* LiScF4 [I41/a], (001) surface, 12.5 Å film: PBEsol computed smallest direct gap 6.159 eV
* Mn5ZnGa2 [I4/mmm], (100) surface, 3.8 Å film: PBEsol+DMFT computed band gap 0.0 eV
* WSeTe [Pmmn]: r²SCAN+rVV10 computed widest gap near the Fermi level 0.983 eV, computed gap between filled and empty levels 0.983 eV
* Zr4VC2N3 [Imm2]: vdW-DF2 density of states within about 0.4 eV of the Fermi level 0.428 states/eV per atom
* AlB2-type MgB2 [P6/mmm], substitutional Nb on the Mg site (Nb(Mg)), 25% Nb-doped: PBEsol+DMFT largest lasting moment of a d shell in the paramagnet 0.193 μB, largest instantaneous moment of a d shell 1.691 μB
* LaRuNAs [P4/nmm]: r2SCAN formation energy -1.0 eV/atom
* Hf6N5 [C2/m]: r2SCAN volume 13 Å³/atom
* GdNi7O12 [Im-3], substitutional Sn on the Ni site (Sn(Ni)) (6-fold site), 1 of 14 replaced: PBEsol density of states within about 0.4 eV of the Fermi level 0.655 states/eV per atom, spin polarisation near the Fermi level -17.18 %, net spin moment of the cell 19.54 μB, largest spin moment on one atom 6.889 μB
* NaTl2BiI6 [R3], substitutional Br on the I site (Br(I)) (site 1 of 2), 1 of 18 replaced: HSE06 computed widest gap near the Fermi level 3.095 eV, computed gap between filled and empty levels 3.095 eV
* BeCu2SiS4 [I-42m], substitutional Cd on the Cu site (Cd(Cu)), 1 of 10 replaced: HSE06 computed widest gap near the Fermi level 2.534 eV, computed gap between filled and empty levels 0.000 eV
* CaWO4 [I41/a], (101) surface, 4.7 Å film: MACE-MPA-0 (machine-learned potential) surface energy 0.5 J/m2
* MgAgSn [F-43m], (110) surface plane, slab thickness = 4.6 Å: r2SCAN mean distance to the nearest neighbour 2.740 Å, distance between the film's outermost nuclei 2.316 Å, shortest distance between two atoms 2.706 Å